Simulation summary

elpasolite AlF6K2Na, substitutional Mg impurity at the Na site (Mg_Na), 1 in 4 by PBE (remark: doubtful) => total magnetization of the cell 0.406 Bohr magnetons, largest local spin magnetic moment μ_spin 0.022 Bohr magnetons
K2PtF6 [P-3m1], O substituting for F, 16.7% O by PBEsol => total magnetization of the cell 1 Bohr magnetons, largest local spin magnetic moment μ_spin 0.380 Bohr magnetons
Ge2SiN4 [Pm], Al substituting for Ge (site 2 of 4), 1 in 8 by HSEsol (remark: doubtful) => total magnetization of the cell 0.002 Bohr magnetons, largest local spin magnetic moment μ_spin 0.220 Bohr magnetons
Cd2ZnTe3 [P3m1], Ga substituting for Zn, 1 in 4 by revPBE (remark: doubtful: the moment doesn't fit the electron count, so bands are partly filled on this k-mesh) => total magnetization of the cell 0.639 Bohr magnetons, largest local spin magnetic moment μ_spin 0.115 Bohr magnetons
Cr3LiO8 [Pnnm], neutral O interstitial (O_i), 48-atom cell by PBEsol (remark: not the ground state) => total magnetization of the cell 12 Bohr magnetons, largest local spin magnetic moment μ_spin 2.078 Bohr magnetons
O4SiTi [P2], substitutional Cl impurity at the O site (Cl_O) (site 2 of 6), 1 in 24 by PBEsol => total magnetization of the cell 1 Bohr magnetons, largest local spin magnetic moment μ_spin 0.257 Bohr magnetons
CrO3 [Ama2], neutral vacant Cr site (Va_Cr), 32-atom cell by optB86b-vdW+U => total magnetization of the cell 0.000 Bohr magnetons, largest local spin magnetic moment μ_spin 0.630 Bohr magnetons
Bi2GdIO4 [P4/mmm], substitutional Y impurity at the Gd site (Y_Gd), 1 in 4 by PBEsol => total magnetization of the cell 21 Bohr magnetons, largest local spin magnetic moment μ_spin 6.776 Bohr magnetons
NbO5Ta [P2/m], substitutional N impurity at the O site (N_O) (site 2 of 6), 1 in 20 by r²SCAN => total magnetization of the cell 1 Bohr magnetons, largest local spin magnetic moment μ_spin 0.617 Bohr magnetons
Hf2ZrS3Se3 [P3m1], As substituting for Se (site 3 of 3), 1 in 12 by PBE+D3(BJ) (remark: doubtful) => total magnetization of the cell 0.334 Bohr magnetons, largest local spin magnetic moment μ_spin 0.080 Bohr magnetons
Bi2S3Sb2Te3, substitutional Br impurity at the S site (Br_S) (next to 3 Sb) in a sheet, 1 in 6 by PBE+D4 (remark: doubtful) => total magnetization of the cell 0.326 Bohr magnetons, largest local spin magnetic moment μ_spin 0.060 Bohr magnetons
TiVO4 [Cmmm], neutral O vacancy (next to 2 Ti and 1 V), 24-atom cell by LDA => total magnetization of the cell 5.981 Bohr magnetons, largest local spin magnetic moment μ_spin 1.339 Bohr magnetons
GaAl2PAs2 [P3m1], neutral As vacancy (next to 4 Al), 24-atom cell by PBE+D3(BJ) (remark: doubtful: the moment doesn't fit the electron count, so bands are partly filled on this k-mesh) => total magnetization of the cell 0.771 Bohr magnetons, largest local spin magnetic moment μ_spin 0.192 Bohr magnetons
AlGaN2 [P3m1], neutral vacant N site (Va_N) (site 6 of 6), 48-atom cell by PBEsol (remark: doubtful) => total magnetization of the cell 0.125 Bohr magnetons, largest local spin magnetic moment μ_spin 0.006 Bohr magnetons
GeMg2O6Si [Cm], neutral vacant Mg site (Va_Mg) (6-fold site), 30-atom cell by revTPSS => total magnetization of the cell 2 Bohr magnetons, largest local spin magnetic moment μ_spin 0.462 Bohr magnetons
BiTe [P-3m1], P substituting for Te (site 2 of 3), 1 in 18 by r2SCAN+rVV10 (remark: doubtful: the moment doesn't fit the electron count, so bands are partly filled on this k-mesh) => total magnetization of the cell 0.554 Bohr magnetons, largest local spin magnetic moment μ_spin 0.052 Bohr magnetons